Simulation summary

| Formula | Symmetry | Case | Method | Remark | Result |
|---|---|---|---|---|---|
| HfScW2Mo2 | Imm2 | - | LDA | - | atomic volume 17 Å3/atom |
| Li2SrNb2O7 | Cmcm | -1% uniaxial strain along [010] | PBEsol | - | electron band mass 0.45 m_0 |
| Al7N2P3As2 | Cm | - | GFN1-xTB (tight binding) | without LO-TO splitting | highest Γ-point phonon frequency 491 cm-1 |
| Li2AuBi | F-43m | at 7.5 GPa | PBEsol | - | density of electronic states g(E) within roughly 0.2 eV on either side of the Fermi level 0.107 states/eV per atom |
| Mn3HgSeSTe2 | P3m1 | - | MACE-MPA-0 (machine-learned potential) | - | atomic volume 30 Å3/atom |
| HfC | P63/mmc | - | LDA | - | density of electronic states g(E) within roughly 0.2 eV on either side of the Fermi level 0.092 states/eV per atom |
| Rb4SnS4 | P-43m | - | PBEsol | - | bulk modulus 17 GPa |
| ThCr2Si2-type BaRh2As2 | I4/mmm | +2% uniaxial strain along [100] | rSCAN | - | density of electronic states g(E) within roughly 0.2 eV on either side of the Fermi level 0.726 states/eV per atom |
| ordered In0.75Ga0.25Se0.5S0.5 | P3m1 | +1.5% biaxial strain in the (0001) plane | PET-MAD-S 1.6+D3(BJ) (machine-learned potential) | - | energy relative to the unstrained structure 3.515 meV per atom; average of the two in-plane principal stresses (tension taken as positive) 1.379 GPa |
| CsCaHfNbO6 | F-43m | - | PBEsol | - | formation enthalpy -2.9 eV atom⁻¹ |
| ordered Hf0.5Zr0.5N | P4/mmm | - | LAK | - | density of electronic states g(E) within roughly 0.2 eV on either side of the Fermi level 0.299 states/eV per atom; average electron speed at the Fermi level 10.38 10⁵ m/s |
| PbSc2TiO6 | R32 | at 3 GPa | PBE | - | computed bandgap energy 1.5 eV |